DFT results

We ran LDA on Mg3Sb2 (P-3m1) (+0.5% uniaxial strain along [0001]) and found that its total energy per atom referenced to zero strain is 0.144 meV atom⁻¹ and its uniaxial stress σ (positive in tension) is 0.356 GPa.

When In2Al5P3As4 (R3m, No. 160) (-1.5% uniaxial strain parallel to [0001]) is calculated with LDA, the total energy per atom referenced to zero strain is 2.084 meV atom⁻¹ and the uniaxial stress σ (positive in tension) is -1.954 GPa.

When Mg2SSe (R-3m, No. 166) (biaxially strained by -0.5% in the (0001) plane) is calculated with r2SCAN, the total energy per atom referenced to zero strain is 0.520 meV atom⁻¹ and the mean in-plane normal stress in the tension-positive convention is -0.836 GPa.

When WPt2 (Immm) (+2% biaxial strain in the (001) plane) is calculated with PET-OMAD-S (machine-learned potential), the total energy per atom referenced to zero strain is 20.70 meV atom⁻¹ and the mean in-plane normal stress in the tension-positive convention is 10.72 GPa.